{"compound": "ordered Ba₀.₅Sr₀.₅ZrO₃", "space_group": "#225", "method": "SevenNet-l3i5 (machine-learned potential)", "formation enthalpy [eV atom⁻¹]": -3.2}